Calculated properties

1. amorphous Ge23Sb6Se47S24: r2SCAN+rVV10 (remark: a learned potential made the glass) electronic dielectric constant 5.75, static dielectric constant 8.07